Simulation summary

With r2SCAN on r2SCAN+rVV10 geometries, we obtain for a surface As atom (bonded to 3 Ga, and to Ta of the adsorbate; 0.2 Å below the adsorbate-free surface's top heavy atom) beside intact adsorbed TaCl5 on bare GaAs(110) surface (adsorbed at a surface density of 0.74 × 10¹⁴ per cm²) a Bader charge of As (ground state) of -0.76 e and a Bader charge of As (with the core hole, counting its charge) of -0.80 e.